Calculations on niobium-doped MoS2 with a dopant concentration of 10^20.5 cm⁻³, annealed at 475 °C after growth at 800 °C, an anion share of 1 and a hydrogen partial pressure of 10^−1.5 bar with VASP (PBEsol) (remark: hydrogen from H2 or its compound with the anion, whichever gives it the lower chemical potential) yield a log₁₀(p/cm⁻³) of 20.50, an acceptor binding energy of 0.0980 eV, a log₁₀ solid solubility (cm⁻³) of 20.70 and a thermodynamic supersaturation of -0.127 eV.
With our DFT code (r²SCAN), we obtain for ZnTe:Cu ([Cu] = 10^16.7 cm⁻³, growth temperature 925 °C, anion share 0.9) a log₁₀(p/cm⁻³) of 19.14, an acceptor binding energy of 0.0873 eV, a log₁₀(compensating charge density/cm⁻³) of 13.1, a log₁₀ solid solubility (cm⁻³) of 20.64 and a thermodynamic supersaturation of -1.37 eV.